With binary-encounter-Bethe (BEB) theory on G0W0 levels//ωB97X-D3(BJ), we obtain for gaseous S(OMe)2 (name: dimethoxosulfur) (remark: not checked against measurements) a total electron-impact ionization cross section at 10 eV of 0.200 Å², a total electron-impact ionization cross section at 12 eV of 0.648 Å², a total electron-impact ionization cross section at 15 eV of 1.74 Å², a total electron-impact ionization cross section at 20 eV of 4.32 Å², a total electron-impact ionization cross section at 30 eV of 8.42 Å² and a total electron-impact ionization cross section at 50 eV of 12.0 Å².